Simulation summary

Crystal	Space group	System	Functional	Remark	Result
baddeleyite-type HfO2	-	K on the Hf site (K_Hf)	HSE06	-	highest stable charge 1 e; lowest stable charge -3 e
hexagonal La2O3	P-3m1	Si on La's site next to interstitial O, in its lowest form at each charge	DD-r²SCAN	the supercell may bias an open shell's anisotropy; not checked against measurements	slope of the formation energy with tensile biaxial strain in the (001) plane (charge +2, Fermi level at the valence band top) 242 meV/%; slope of the formation energy with tensile strain under uniaxial stress along [100] (charge +2, Fermi level at the valence band top, minimum over orientations) -9 meV/%; slope of the formation energy with tensile strain under uniaxial stress along [100] (charge +2, Fermi level at the valence band top, maximum over orientations) 75 meV/%
Si vacancy near the interface of HfO2/SiO2 on Si0.75Ge0.25(001) strained to Si	-	7.3 Å into the Si0.75Ge0.25 from interface 1, the upper (001) face of Si0.75Ge0.25 against SiO2, at a site bonded to 2 Ge + 2 Si	HSE06	one site in one model	net spin moment (charge state 0) 2 μB; shortest distance across the vacancy, Si-Ge (charge state 0) 3.03 Å; largest Hirshfeld spin of one atom, on Si (charge state 0) 0.49 μB
the gas-phase reaction MgCp(NHtBu) → MgCp + NHtBu	-	-	PBE0-D3(BJ)	not checked against measurements	bond dissociation enthalpy at 298 K 303.3 kJ/mol; reaction entropy at 298 K and 1 bar 163 J/(mol K)